DFT results

## Th2Ag (space group I4/mcm), on the lattice of Th2In
SevenNet-l3i5 (machine-learned potential) results
softest optical mode frequency at q = 0 (negative if unstable): 30.02 cm^-1

## orthorhombic MoTeO₄ (space group Cmmm)
DFT-PBE results
magnetization M: 0.33 μ_B/atom

## ZrTiN2 (space group P4/mmm)
DFT-PBEsol results
remark: doubtful: it includes the strain energy of another functional's geometry
E − E(C2/m): 26.59 meV/atom

## GaSe, two-dimensional (2D) nanosheet
DFT-PBEsol results
average electron effective mass: 0.15 mₑ